[PBEsol] Y2Pt2Sn (P4/mbm): enthalpy of formation = -1.14 eV atom⁻¹